SrRuPdAs$_{2}$ in No. 119 by r²SCAN -> λ$_{dip}$ (reflectance) 420 nm, minimum reflectance of the dip 34 %
Zr$_{2}$WCo$_{3}$ in No. 166 by r²SCAN -> closest W–Co contact distance 2.49 Å, closest Zr–Co contact distance 2.87 Å
HoOs$_{2}$Si$_{2}$ in No. 139 by r²SCAN -> Ho 5d partial density of states at the Fermi level per eV per Ho atom 0.56, Os 5d partial density of states at the Fermi level per eV per Os atom 0.70, Si 3p partial density of states at the Fermi level per eV per Si atom 0.14
β-barium hydroxide by r²SCAN -> incompressibility 48 GPa